Simulation summary

Rb$_2$NiMnCl$_6$ in P4/mmm by r2SCAN+U -> energy of formation -1.71 eV per atom
Li$_5$CuSe$_3$ in P3m1 by HSE -> energy of formation -1.20 eV per atom
LaMgCu in P-62m by r²SCAN -> energy of formation -0.16 eV per atom
Li2EuSiS4 in I-42m by r²SCAN -> energy of formation -1.56 eV per atom